Computed values

orthorhombic Ni₂CoFe₆Si₃ (Imm2) | DFT (PBEsol) | electronic DOS in a window of about ±0.4 eV centered on the Fermi energy: 0.755 states/eV per atom | spin polarization P close to the Fermi level: -30.95 % | isotropic shear modulus μ (Hill approximation): 81.17 GPa | Hill Young's modulus EH: 217.2 GPa | largest normal-mode wavenumber at the simulation cell's Brillouin-zone center: 348.6 1/cm | largest local spin magnetic moment μ_spin: 2.579 μ_B